Calculated properties

Formula  Space group  Functional  Remark  Formation energy referenced to the C2/m phases of Zn2Ge3O8 and Zn2Sn3O8 [meV atom⁻¹]
Zn2SnGe2O8  C2/m  DFT-r2SCAN  doubtful: the cell and its end members may not have kept one structure  29.21